{"compound": "monoclinic NiCoRh8", "space_group": "P2/m", "method": "PET-OMat-S (machine-learned potential)", "K_0 [GPa]": 219}